transition-state theory on CCSD(T)//PBE0-D3(BJ) with Lindemann falloff run on gas-phase reaction BH2N(C(CH3)(NCH3))(CH3) → CH3NC(CH3)NCH2 + BH3 (remark: the same calculation in ωB97M-V missed its lab check on main-group rates; the saddle lies below the separated products) finished: log10 of the upper limit to the rate constant in s⁻¹ at 300 °C in 100 Pa of N2 = -4.6
a collision-limit estimate on ωB97M(2)//PBE0-D3(BJ) with Lindemann falloff run on the gas-phase reaction CoH(PF3)4 → CoH(PF3)3 + PF3 (remark: not checked against measurements) finished: log10 of the upper limit to the rate constant in s⁻¹ at 300 °C in 100 Pa of N2 = -1.4
a collision-limit estimate on CCSD(T)//PBE0-D3(BJ) with Lindemann falloff run on gas-phase reaction PtF5 → PtF4 + F (remark: not checked against measurements; the program warned about an electronic state; spin-orbit coupling is treated only roughly) finished: log10 of the upper limit to the rate constant in s⁻¹ at 300 °C in 100 Pa of N2 = 2.3